r²SCAN-D4/SMD//B3LYP-D4 predicts that bond-breaking attack by aqueous HF$_2$⁻, with NH$_4$⁺ present, on the Si–O bond of the low-k SiOCH model cluster Si(OSiH$_3$)(CH$_3$)$_2$–OSiH$_3$ (3 further explicit waters, etchant at 1 mol/L, its parts already together, associative path) (remark: this method missed its lab check; the change with temperature is unreliable) has a decadic logarithm of the Eyring–Polanyi rate per bond in s⁻¹ at 80 °C with the pre-formed etchant complex at 1 mol dm⁻³ of 0.5.
PBE0-D3(BJ)/SMD//B3LYP-D4 gives the aqueous cleavage of the Si-O bond of Si(OH)2-O in the ring Si(OH)2O(Si(OH)2O)2 (a cluster model of strained SiO2) by water (helped by H3PO4) (3 further explicit waters, etchant at 1 mol/L, associative path) (remark: this method missed its lab check) a log₁₀(k$_{TST}$/s⁻¹) per bond (25 °C, [etchant] = 1 M) of 0.5.
PBE0-D3(BJ)/SMD//B3LYP-D4 predicts that hydrolytic Ti–N bond scission by H2O in aqueous solution (oxidised titanium nitride surface modelled as a TiF$_3$-NHTi(OH)$_3$ cluster) (3 further explicit waters, in pure water, hydrolysis) (remark: this method missed its lab check; the change with temperature is unreliable; the metal has fewer neighbors than in many solids, so may react far more easily than its film; the metal may hold too few waters; ωB97M-V's barriers on metals are below measured ones; forms with a further bridge, which can be much lower, were left out) has a log10 of the Eyring rate constant per bond (s⁻¹) in pure water at 80 °C of 7.9 and a log10 of the Eyring rate constant per bond (s⁻¹) in pure water at 160 °C of 9.0.
r²SCAN-D4/SMD//B3LYP-D4 predicts that Si-Ge bond breaking by OH⁻(aq) in SiGe modeled as a Si(GeH$_3$)(OH)$_2$-GeH$_3$ cluster (no further explicit waters, etchant at 1 mol/L, associative path) (remark: this method missed its lab check; the change with temperature is unreliable; with so few waters the barrier may be far off; ωB97M-V's barriers for Ge and SiGe are far above those from measured etch rates) has a log₁₀(k$_{TST}$/s⁻¹) per bond (80 °C, [etchant] = 1 M) of 4.0.
LC-ωPBE-D3(BJ)/SMD//B3LYP-D4 predicts that the aqueous cleavage of the B-O bond of B(OH)F-OSi(OH)$_3$ (a cluster model of borosilicate glass) by OH⁻ with N(CH$_3$)$_4$⁺ (3 further explicit waters, etchant at 1 mol/L, its parts already together, associative path) (remark: this method missed its lab check; the change with temperature is unreliable) has a decadic logarithm of the Eyring–Polanyi rate per bond in s⁻¹ at 80 °C with the pre-formed etchant complex at 1 mol dm⁻³ of 3.7.
r²SCAN-D4/SMD//B3LYP-D4 gives the aqueous cleavage of the Si-O bond of Si(OH)3-OAl(OH)2(H2O) (a cluster model of a silicate of Al) by water (helped by H3PO4) (3 further explicit waters, etchant at 1 mol/L, associative path) (remark: this method missed its lab check; the change with temperature is unreliable; the metal has fewer neighbors than in many solids, so may react far more easily than its film; the metal may hold too few waters; forms with a further bridge, which can be much lower, were left out) a log₁₀(k$_{TST}$/s⁻¹) per bond (80 °C, [etchant] = 1 M) of 1.2.
ωB97M-V/C-PCM//B3LYP-D4 predicts that Si nitride Si-N scission by H$_3$PO$_4$ (Si(NHSiH$_3$)$_2$(NH$_2$)-NH$_2$ cluster, aqueous phase) (3 further explicit waters, etchant at 1 mol/L, associative path) (remark: this method missed its lab check; the change with temperature is unreliable; rough, as its top isn't a saddle; ωB97M-V's Si-N barriers are far below those from measured etch rates) has a log₁₀(k$_{TST}$/s⁻¹) per bond (80 °C, [etchant] = 1 M) of 8.8 and a log₁₀(k$_{TST}$/s⁻¹) per bond (160 °C, [etchant] = 1 M) of 7.4.
ωB97M-V/C-PCM//B3LYP-D4 predicts that Si-C bond cleavage of the Si(OH)$_3$-CH$_2$F cluster by the HF$_2$⁻ anion in aqueous solution (pristine or plasma-exposed low-k film model) (3 further explicit waters, etchant at 1 mol/L, associative path) (remark: this method missed its lab check; the change with temperature is unreliable; B3LYP-D4 and ωB97M-V disagree, so the saddle may be misplaced) has a log₁₀(k$_{TST}$/s⁻¹) per bond (80 °C, [etchant] = 1 M) of -8.8.
LC-ωPBE-D3(BJ)/SMD//B3LYP-D4 predicts that the aqueous cleavage of the Si-Si bond of SiH2F-SiH3 (a cluster model of silicon) by F⁻ (3 further explicit waters, etchant at 1 mol/L, associative path) (remark: this method missed its lab check; rough, as its top isn't a saddle) has a log₁₀(k$_{TST}$/s⁻¹) per bond (25 °C, [etchant] = 1 M) of -1.8.
LC-ωPBE-D3(BJ)/SMD//B3LYP-D4 gives the aqueous-phase hydrolysis of the Nb-O linkage by water in the NbO(OH)2-ONbO(OH)2 cluster representing Nb2O5 (hydrolysis in pure H₂O, 3 explicit waters in addition to the reactants) (remark: this method missed its lab check; the change with temperature is unreliable; the metal has fewer neighbors than in many solids, so may react far more easily than its film; the metal may hold too few waters; ωB97M-V's barriers on metals are below measured ones; forms with a further bridge, which can be much lower, were left out) a log10 of the Eyring rate constant per bond (s⁻¹) in pure water at 80 °C of 6.9 and a log10 of the Eyring rate constant per bond (s⁻¹) in pure water at 160 °C of 7.8.
ωB97M-V/C-PCM//B3LYP-D4 predicts that the aqueous cleavage of the W-N bond of WO2(OH)-NHWO2OH (a cluster model of the oxidised surface of a nitride of W) by OH⁻ (3 further explicit waters, etchant at 1 mol/L, hydrolysis) (remark: this method missed its lab check; the change with temperature is unreliable; the metal has fewer neighbors than in many solids, so may react far more easily than its film; the metal may hold too few waters; ωB97M-V's barriers on metals are below measured ones; forms with a further bridge, which can be much lower, were left out) has a log₁₀(k$_{TST}$/s⁻¹) per bond (80 °C, [etchant] = 1 M) of 11.3.
LC-ωPBE-D3(BJ)/SMD//B3LYP-D4 predicts that the aqueous cleavage of the Si-O bond of Si(C$_2$H$_5$)(CH$_3$)$_2$-OSiH$_3$ (a cluster model of a silylated oxide or low-k film) by F⁻ (3 further explicit waters, etchant at 1 mol/L, associative path) (remark: this method missed its lab check; the change with temperature is unreliable) has a log₁₀(k$_{TST}$/s⁻¹) per bond (80 °C, [etchant] = 1 M) of -3.6.
r²SCAN-D4/SMD//B3LYP-D4 predicts that the aqueous oxidation of the Si(OH)F-Si back bond at an edge site of an H-capped Si10 cluster modelling silicon (100), by H$_2$O$_2$ with HCl (3 further explicit waters, etchant at 1 mol/L, its parts already together, multistep oxidation) (remark: this method missed its lab check; the change with temperature is unreliable) has a decadic logarithm of the Eyring–Polanyi rate per bond in s⁻¹ at 80 °C with the pre-formed etchant complex at 1 mol dm⁻³ of 4.1.
ωB97M-V/C-PCM//B3LYP-D4 predicts that the aqueous cleavage of the Si-H bond of SiF3-H by acid hydrolysis with H3O⁺ (3 further explicit waters, etchant at 1 mol/L, associative path) (remark: this method missed its lab check; the change with temperature is unreliable; probably too high, as the hydronium must stay beside the bond) has a log₁₀(k$_{TST}$/s⁻¹) per bond (80 °C, [etchant] = 1 M) of -6.1 and a log₁₀(k$_{TST}$/s⁻¹) per bond (160 °C, [etchant] = 1 M) of -4.5.
ωB97M-V/C-PCM//B3LYP-D4 predicts that Si–Si bond cleavage in the silicon cluster model SiH$_3$-SiH$_3$ by NH$_2$O⁻ in aqueous solution (3 further explicit waters, etchant at 1 mol/L, associative path) (remark: this method missed its lab check; the change with temperature is unreliable) has a log₁₀(k$_{TST}$/s⁻¹) per bond (80 °C, [etchant] = 1 M) of 6.8.
r²SCAN-D4/SMD//B3LYP-D4 gives the aqueous-phase attack of the H$_2$F$_3$⁻ ion that cleaves the Si–N bond of Si(NHSiH$_3$)$_2$(NH$_2$)-NH$_2$ (a cluster representing silicon nitride) (3 further explicit waters, etchant at 1 mol/L, associative path) (remark: this method missed its lab check; the change with temperature is unreliable; another path, with a much lower barrier, may be taken instead; a deeper minimum may come first, from which it would be higher; ωB97M-V's Si-N barriers are far below those from measured etch rates) a log₁₀(k$_{TST}$/s⁻¹) per bond (80 °C, [etchant] = 1 M) of 9.5.
r²SCAN-D4/SMD//B3LYP-D4 gives the aqueous cleavage of the Nb-O bond of NbO(OH)2-ONbO(OH)2 (a cluster model of Nb2O5) by HF (3 further explicit waters, etchant at 1 mol/L, a path on which the metal first binds the new group) (remark: this method missed its lab check; the change with temperature is unreliable; the metal has fewer neighbors than in many solids, so may react far more easily than its film; the metal may hold too few waters; ωB97M-V's barriers on metals are below measured ones; forms with a further bridge, which can be much lower, were left out) a log₁₀(k$_{TST}$/s⁻¹) per bond (80 °C, [etchant] = 1 M) of 8.1.
ωB97M-V/C-PCM//B3LYP-D4 gives bond-breaking attack by aqueous OH⁻, with N(CH$_3$)$_4$⁺ present, on the Si–C bond of the low-k SiOCH model cluster Si(OSiH$_3$)$_2$(OH)–CH$_3$ (3 further explicit waters, etchant at 1 mol/L, its parts already together, associative path) (remark: this method missed its lab check; the change with temperature is unreliable; B3LYP-D4 and ωB97M-V disagree, so the saddle may be misplaced) a decadic logarithm of the Eyring–Polanyi rate per bond in s⁻¹ at 80 °C with the pre-formed etchant complex at 1 mol dm⁻³ of -7.0.
PBE0-D3(BJ)/SMD//B3LYP-D4 gives the Sn–N bond-breaking reaction of SnF$_3$-NHSn(OH)$_3$ (a cluster representing an oxidized tin nitride surface) with F⁻ in water (3 further explicit waters, etchant at 1 mol/L, a path on which the metal first binds the new group) (remark: this method missed its lab check; the change with temperature is unreliable; a lower path may exist; the metal has fewer neighbors than in many solids, so may react far more easily than its film; the metal may hold too few waters; ωB97M-V's barriers on metals are below measured ones; forms with a further bridge, which can be much lower, were left out) a log₁₀(k$_{TST}$/s⁻¹) per bond (80 °C, [etchant] = 1 M) of -3.6.
PBE0-D3(BJ)/SMD//B3LYP-D4 gives Al–O bond cleavage in Al(OH)$_2$(H$_2$O)-OAl(OH)$_2$(H$_2$O) (a cluster model of Al$_2$O$_3$) by HBr in aqueous solution (3 further explicit waters, etchant at 1 mol/L, its parts already together, direct path with no adduct) (remark: this method missed its lab check; the change with temperature is unreliable; the metal has fewer neighbors than in many solids, so may react far more easily than its film; the metal may hold too few waters; ωB97M-V's barriers on metals are below measured ones; forms with a further bridge, which can be much lower, were left out) a decadic logarithm of the Eyring–Polanyi rate per bond in s⁻¹ at 80 °C with the pre-formed etchant complex at 1 mol dm⁻³ of 4.1.
LC-ωPBE-D3(BJ)/SMD//B3LYP-D4 predicts that the oxidation of the Ge–H bond in the Ge cluster model Ge(GeH$_3$)F$_2$-H by peracetic acid in aqueous solution (3 further explicit waters, etchant at 1 mol/L, multistep oxidation) (remark: this method missed its lab check; the change with temperature is unreliable; ωB97M-V's barriers for Ge and SiGe are far above those from measured etch rates) has a log₁₀(k$_{TST}$/s⁻¹) per bond (80 °C, [etchant] = 1 M) of -10.4.
r²SCAN-D4/SMD//B3LYP-D4 gives aqueous etching of the Ge-Ge bond of a corner Ge(OH)-Ge on a ten-atom germanium cage capped with H (a cluster model of a (111) germanium face) by OH⁻ (3 further explicit waters, etchant at 1 mol/L, direct path with no adduct) (remark: this method missed its lab check; the change with temperature is unreliable; ωB97M-V's barriers for Ge and SiGe are far above those from measured etch rates) a log₁₀(k$_{TST}$/s⁻¹) per bond (80 °C, [etchant] = 1 M) of 0.0.
ωB97M-V/C-PCM//B3LYP-D4 gives the aqueous cleavage of the Si-H bond of SiH3-H by water (helped by H3PO4) (3 further explicit waters, etchant at 1 mol/L, direct path with no adduct) (remark: this method missed its lab check; the change with temperature is unreliable) a log₁₀(k$_{TST}$/s⁻¹) per bond (80 °C, [etchant] = 1 M) of -8.5 and a log₁₀(k$_{TST}$/s⁻¹) per bond (160 °C, [etchant] = 1 M) of -6.0.
DLPNO-CCSD(T)/CBS//B3LYP-D4 plus ωB97M-V/SMD solvation predicts that the aqueous oxidation of the Si-Si bond of SiF3-SiH2PH2 (a cluster model of phosphorus-doped silicon) by HO2⁻ (3 further explicit waters, etchant at 1 mol/L, multistep oxidation) (remark: this method missed its lab check; the change with temperature is unreliable) has a log₁₀(k$_{TST}$/s⁻¹) per bond (80 °C, [etchant] = 1 M) of 8.7.